Simulation summary

* CrBr$_3$(0001) [R$\bar{3}$]/SrMg$_2$As$_2$(0001) [P$\bar{3}$m1] heterojunction: r2SCAN+rVV10 with HSE06 band edges valence band lineup (film measured from the substrate) -2.08 eV, conduction band lineup (film measured from the substrate) -0.94 eV
* C-for-Si substitution at the C49-TiSi$_2$(131)//Si(111) interface, areal density 0.65 × 10¹⁴ cm⁻²: r²SCAN (remark: another sort of site lies lower; an idealized interface; this method failed its lab check) dopant segregation energy (interface minus Si bulk) -0.39 eV, dopant segregation energy, C49-TiSi$_2$ bulk to interface -1.00 eV, electron Schottky barrier height shift, doped minus undoped -0.01 eV
* Fd-3m La2Sn2O7(100) on P42/nmc ZrO2(001): r2SCAN+rVV10 with HSE06 band edges valence band lineup (film measured from the substrate) -1.01 eV, conduction band lineup (film measured from the substrate) -2.26 eV
* Fd-3m SrPd2(110) on Fm-3m CeO2(110): r2SCAN+rVV10 with HSE06 band edges (remark: this method failed a lab check: a barrier's change between two metals on one substrate) n-SBH 0.74 eV, p-SBH 2.74 eV
* Y$_2$BiO$_2$(001) [I4/mmm]/HfSe$_3$(001) [P2$_1$/m]: r2SCAN+rVV10 shortest interatomic distance across the interface 2.86 Å, interfacial dipole -0.80 eV
* BeZr on amorphous HfO2: r²SCAN (remark: a learned potential made the glass; this method failed a lab check: effective work function on HfO₂) effective gate work function φ$_m$,eff 3.475 eV
* largely disordered NiZr on top of HfO$_2$: r2SCAN with HSE06 band edges (remark: a learned potential made the glass; doubtful) p-SBH 4.215 eV
* ZrB2 on AlGaAs2(001): r²SCAN interfacial energy γ 1.32 J/m²
* P-3m1 MgAl2C2(0001) on F-43m ZnTe(110): r2SCAN+rVV10 work of separation per unit area 0.55 J/m², shortest interatomic distance across the interface 2.12 Å, interfacial dipole -0.87 eV
* monolayer WTe$_2$ stacked on monolayer MoTeS: r2SCAN+rVV10 with HSE06 band edges (remark: unreliable, as it has next to no gap; this method failed a lab check: barrier for holes) valence band lineup (bottom layer measured from the top layer) -1.356 eV
* Zr$_{0.8}$Ti$_{0.2}$O$_{1.22}$N$_{0.52}$/GaN insulator-semiconductor interface: dielectric-dependent PBE0 (remark: a learned potential made the glass) computed insulator band gap 3.780 eV
* Fdd2 Ba3P4(010) on P-3m1 SrZn2P2(10-11): r2SCAN+rVV10 with HSE06 band edges valence band lineup (film measured from the substrate) -0.27 eV, conduction band lineup (film measured from the substrate) -0.64 eV
* Co$_2$FeGa(110) [Fm$\bar{3}$m]/CaSnO$_3$(10$\bar{1}$4) [R$\bar{3}$]: r2SCAN+rVV10 (remark: this method failed a lab check: work of separation) work of separation per unit area 1.49 J/m²
* CoSi(111) [P2$_1$3]/ZrO$_2$(111) [Fm$\bar{3}$m] contact: r2SCAN+rVV10 with HSE06 band edges (remark: this method failed a lab check: a barrier's change between two metals on one substrate) n-SBH 1.49 eV, p-SBH 3.50 eV
* La_Si at the abrupt SiO$_2$/Si(001) interface, areal density 1.69 × 10¹⁴ cm⁻²: r²SCAN (remark: energies inside the insulator are largely the cost of charging the slab; a lone dopant may differ; an idealized interface; this method failed its lab check) E(Si site, interior of Si) − E(main interface site) 2.32 eV, E(Si site, 6th atomic layer of Si) − E(main interface site) 2.35 eV, energy at the substitutional site in the third Si atomic layer relative to the main interface site 2.44 eV, energy on the substitutional site in the first atomic layer of Si relative to the main interface site 0.28 eV, energy difference between the Si-substitutional interface site and the main interface site (former minus latter) 0.00 eV, E$_{rel}$ (Si site, SiO$_2$ interior, main interface site = 0) 2.82 eV
* ScSi on Si(001), with Hf segregated at the interface: r2SCAN with HSE06 band edges (remark: this method failed its lab check) n-SBH 0.29 eV, p-SBH 0.83 eV